First-principles data

Task: estimate the r²SCAN+rVV10 result for ZrO₂ with the monoclinic P21/c structure, Tm acceptors on 6.25% of the cation sublattice, O-site vacancies (1.56%) providing charge compensation (σ = 0, single SQS configuration, Zr₃₀Tm₂O₆₃).
Answer: Tm effective coordination number 6.3, average length of bonds to Tm 2.224 Å, Zr effective coordination number 6.6, average length of bonds to Zr 2.141 Å, O effective coordination number 3.4 and average length of bonds to O 2.145 Å